Simulation summary

Sr2Rh [Fm-3m] | optB88-vdW | lowest Γ-point phonon frequency excluding acoustic modes (imaginary reported as negative): 105.6 cm^-1
intermetallic Nb4TiMo3 [P4/mmm] | HISS | calculated band gap: 0.00 eV
VKBr5Cl [Imm2] | PBEsol (remark: doubtful) | harmonic average of the effective mass of holes over crystal directions: 1.292 mₑ
potassium gold chloride (K4AuCl3) [Pm-3m] | PET-MAD-S 1.6 (machine-learned potential) | formation energy from the elements: -1.73 eV per atom